Calculations on a CuCoS2(11-20) slab [No. 166] (14.9 Å thick film) with HISS yield a calculated Eg of 1.7 eV.
Calculations on arsenic substituting for silicon in orthorhombic inverse perovskite Sr3SiO (substituted fraction x = 1/8) with LDA (remark: doubtful: it includes the strain energy of another functional's geometry) yield a substitution energy of -1.4 eV.